Simulation summary

cubic AlFe3B (space group No. 221) / PBEsol / a: 3.773 Å / crystallographic density D_x: 6.349 g/cm3 / average nearest-neighbour interatomic distance: 2.043 Å
trigonal Ga3PAs2 (space group No. 156) / PBEsol / a: 3.950 Å / c-axis length: 19.34 Å / crystallographic density D_x: 4.957 g/cm3 / average nearest-neighbour interatomic distance: 2.400 Å / shortest Ga nearest-neighbour distance: 2.355 Å / longest Ga bond length in the first coordination shell: 2.450 Å
kieserite-type H2CoSeO5 / PBE / a: 7.087 Å / b-axis lattice constant: 8.171 Å / c-axis length: 7.668 Å / crystallographic density D_x: 3.638 g/cm3 / average nearest-neighbour interatomic distance: 1.496 Å / ∠(a, c) of the conventional cell: 115.3 deg
orthorhombic NiPdCoMn (space group No. 25), -2% biaxial strain parallel to (001) / PBE / a: 2.628 Å / b-axis lattice constant: 3.534 Å / c-axis length: 5.399 Å / crystallographic density D_x: 9.240 g/cm3 / average nearest-neighbour interatomic distance: 2.505 Å / shortest Pd nearest-neighbour distance: 2.608 Å